DFT results

crystal	case	functional	remark	Sr 3d XPS chemical shift relative to the defect-free host [eV]
tetragonal strontium titanium oxide	nearest-neighbor Mg$_\text{Ti}$–H$_\text{i}$ pair, charge -1, atom: Sr with 1 H at 2.43 Å and 12 O at 2.57 to 3.00 Å, 2.4 Å from the defect	PBEsol ΔSCF on r2SCAN geometries	such values missed their lab check, which had only other elements	-0.03